* the reaction AlI3* → AlI2* + I* on Al-terminated Al3Ta(110) precovered with 3.6 N(CH3)2 per nm², 1.4 nm² cell: rev-vdW-DF2 (remark: this method missed its lab check on clean surfaces' barriers; the layer rearranges into a higher form than its reference, and a lower one may exist; it may split as it lands; no saddle, and the path may rise further) energy of the proposed path's top above the adsorbed reactant 0.89 eV
* decomposition of AlH(CH3)2* to AlH(CH3)* + CH3* on Br-covered Al/Sc-terminated Al3Sc(111) at 8.6 Br/nm², periodic surface cell of 1.16 square nanometres: r2SCAN+rVV10//rev-vdW-DF2 (remark: the same calculation in rev-vdW-DF2 missed its lab check on clean surfaces' barriers; no saddle, and the path may rise further) energy of the proposed path's top above the adsorbed reactant 1.60 eV, energy of the proposed path's top relative to the gas-phase reactant 0.66 eV
* Ni(CO)4* → Ni(CO)3* + CO* on CH3CH(CH2)CH3-precovered (2.1 nm⁻²) Al/Ni-terminated NiAl(110), periodic surface cell of 0.94 square nanometres: r2SCAN+rVV10//rev-vdW-DF2 (remark: the same calculation in rev-vdW-DF2 missed its lab check on clean surfaces' barriers; an adsorbed state may be short-lived; no saddle, as the path falls straight to the products; the top lies below the separated reactants or products) energy of the proposed path's top above the adsorbed reactant -0.11 eV
* reaction Al(Me-amd)(CH3)2* → Al(Me-amd)(CH3)* + CH3* on Al-terminated θ-CuAl2(001), Me-amd: N,N'-dimethylacetamidinate: optB88-vdW//rev-vdW-DF2 (remark: the same calculation in rev-vdW-DF2 missed its lab check; the barrier may be far too high, as the top wasn't joined to the reactant; no saddle, as the path falls straight to the products) energy of the proposed path's top above the adsorbed reactant 0.73 eV, energy of the proposed path's top relative to the gas-phase reactant -1.19 eV
* the reaction Al(CH3O)* → Al* + CH3O* on Al-terminated D023-ZrAl3(110): optB88-vdW//rev-vdW-DF2 (remark: the same calculation in rev-vdW-DF2 missed its lab check; the barrier may be far too high, as the top wasn't joined to the reactant; no saddle, as the path falls straight to the products) energy of the proposed path's top above the adsorbed reactant 0.26 eV
* the reaction SiH2Cl2* → SiHCl2* + H* on Si-terminated NbSi2(10-12) precovered with 16.3 F per nm², 1.53 nm² cell: r2SCAN+rVV10//rev-vdW-DF2 (remark: the same calculation in rev-vdW-DF2 missed its lab check on clean surfaces' barriers; the surface itself rearranges; the layer rearranges into a lower form than its reference; it may split as it lands; the layer has a lower arrangement that the search missed; counts from the reactant's rearranged layer; may include a further rebuilding of the surface; no saddle, and the path may rise further) energy of the proposed path's top above the adsorbed reactant 1.47 eV
* elementary step SiBrI3* → SiBrI2* + I* on the Si-terminated ZrSi2(021) surface, axes c < a < b: optB88-vdW//rev-vdW-DF2 (remark: the same calculation in rev-vdW-DF2 missed its lab check; an adsorbed state has a lower form, perhaps behind a barrier; no saddle, as the path falls straight to the products; the top lies below the separated reactants or products) energy of the proposed path's top above the adsorbed reactant -0.07 eV
* the reaction SiHF2* → SiF2* + H* on Rh(100): rev-vdW-DF2 (remark: this method missed its lab check; no saddle was found on the path) energy of the proposed path's top above the adsorbed reactant 0.00 eV
* the reaction AlHF2* → AlHF* + F* on Ir(111): r2SCAN+rVV10//rev-vdW-DF2 (remark: the same calculation in rev-vdW-DF2 missed its lab check; a bond is so stretched that an adsorbate may be little more than its pieces; no saddle was found on the path; the top lies below the separated reactants or products) energy of the proposed path's top above the adsorbed reactant 1.11 eV
* the reaction RhCl* → Rh* + Cl* on Si-terminated MnP-type RhSi(011) (axes b < a < c) precovered with 7.6 Cl per nm², 1.58 nm² cell: optB88-vdW//rev-vdW-DF2 (remark: the same calculation in rev-vdW-DF2 missed its lab check on clean surfaces' barriers; the surface itself rearranges; the layer rearranges into a higher form than its reference, and a lower one may exist; the barrier may be too high, as the path starts above the reactants' lowest state; no saddle, and the path may rise further) energy of the proposed path's top above the adsorbed reactant 2.55 eV
* reaction Ru(chd)(CO)3* → Ru(cyclo[CH2CHCHCHCHCH])(CO)3* + H* on Ru(10-15) precovered with 1.2 chd per nm², 1.69 nm² cell, chd: 1,3-cyclohexadiene: optB88-vdW//rev-vdW-DF2 (remark: the same calculation in rev-vdW-DF2 missed its lab check on clean surfaces' barriers; an adsorbed state may be short-lived; no saddle, as the path falls straight to the products) energy of the proposed path's top above the adsorbed reactant 0.34 eV
* reaction Co(iPr-dad)* → Co* + iPr-dad* on Co/Si-terminated CoSi2(110), iPr-dad: 1,4-diisopropyl-1,4-diazabutadiene: RPBE//rev-vdW-DF2 (remark: no saddle was found on the path) energy of the proposed path's top above the adsorbed reactant 0.26 eV